Calculated properties

* gaseous In(CF3), name: (trifluoromethyl)indium: G0W0@ωB97X-D3(BJ)//ωB97X-D3(BJ) (remark: not checked against measurements) binding energy of occupied level 2 (counted from the highest, with levels of like energy grouped) 12.6 eV, binding energy of occupied level 3 (counted from the highest, with levels of like energy grouped) 14.2 eV, binding energy of occupied level 4 (counted from the highest, with levels of like energy grouped) 14.7 eV, binding energy of occupied level 5 (counted from the highest, with levels of like energy grouped) 15.8 eV, binding energy of occupied level 6 (counted from the highest, with levels of like energy grouped) 18.0 eV, binding energy of occupied level 7 (counted from the highest, with levels of like energy grouped) 18.8 eV